First-principles data

clean NiSi(010) (Pnma setting, b the shortest axis), surface Si atom (bonded to 4 Ni and Si, and to Cl of the adsorbate; 0.1 Å above the adsorbate-free surface's top heavy atom) beside reacted MoOCl4 (split into Cl3MoO (on Ni and Si) and Cl (on Si)), coverage 0.89 per nm²; r2SCAN+rVV10 (remark: the thin slab distorts; the surface is metastable, as it has a lower form; other products may be lower); shortest bond length Si-Ni: 2.26 Å; longest bond length Si-Ni: 2.44 Å; bond length Si-Si: 2.54 Å; bond length Si-Cl (to the adsorbate): 2.08 Å
NH adsorbed on the clean C54 TiSi2(001) surface, coverage 0.64 per nm², intact; RPBE (remark: may include a relaxation of the slab itself; the thin slab distorts; the surface is metastable, as it has a lower form); shortest bond from adsorbate N to surface Si: 1.86 Å
InGaZnO4 in a low-density amorphous state at 5.53 g/cm³, O atom (bonded to 2 In, 1 Ga and 1 Zn; 2.60 Å from the defect) at interstitial H (charge -1; as a hydroxyl; nearest metals Zn at 2.4 Å, Ga at 2.4 Å, Ga at 2.5 Å, Ga at 2.6 Å and In at 2.7 Å); r2SCAN (remark: such values missed their lab check; a learned potential made the glass; metals trap two of the electrons, and in HSE06 such forms are almost never as stable as charge +1; includes a lasting rearrangement of the glass); quadrupole coupling C_Q of ¹⁷O: 4.03 MHz; field-gradient asymmetry η: 0.60
OH-terminated amorphous Al2O3 (7.2 OH nm⁻²), reaction C4H4N* + H2 → pyrrole + H* at a full inhibitor layer of pyrrole (bound by pyrrole + OH* → C4H4N* + H2O; 2.7 per nm²), 1.11 nm² cell; HSE06-D3(BJ)//r2SCAN+rVV10 (remark: r2SCAN+rVV10 missed its lab check on layers' densities and losses; a higher saddle may lie on the way; one patch of a glass that a learned potential made; the slab has a lower form); activation barrier (from the adsorbed state): 1.68 eV; transition-state energy (relative to the separated reactants): 1.56 eV
amorphous In-Ga-Zn oxide (In:Ga:Zn = 3:1:1), In atom (bonded to 5 O; to 6 O without the defect; 3.54 Å from the defect) at an O vacancy (charge +2; the missing O was bonded to 2 In, 1 Ga and 1 Zn; nearest metals Zn at 2.1 Å, In at 2.5 Å, In at 2.5 Å, Ga at 2.7 Å and In at 3.5 Å); HSE06 on r2SCAN geometries (remark: such values missed their lab check, which had only other elements; a learned potential made the glass; includes a lasting rearrangement of the glass); quadrupole coupling C_Q of ¹¹⁵In: -177 MHz
gaseous Nb(NEt2)3, name: tris(diethylamido)niobium; ωB97M-V//ωB97X-D3(BJ); change in the cation's energy on relaxing from the neutral's geometry (the cation is rearranged): -0.69 eV
3C-SiC, tungsten substitutional on carbon, charge +4, W relaxed off the site, like an interstitial beside a vacancy; HSE06; on-site force constant of W (softest direction): 29.9 eV/Å²; on-site force constant of W (intermediate direction): 41.3 eV/Å²; on-site force constant of W (stiffest direction): 41.3 eV/Å²
gas-phase reaction ZnHPh → Zn + C6H6; transition-state theory on ωB97M(2)//PBE0-D3(BJ) (remark: not checked against measurements); log10 of the high-pressure rate constant in s⁻¹ (200 °C): -24.6; log10 of the high-pressure rate constant in s⁻¹ (300 °C): -17.7; log10 of the high-pressure rate constant in s⁻¹ (400 °C): -13.0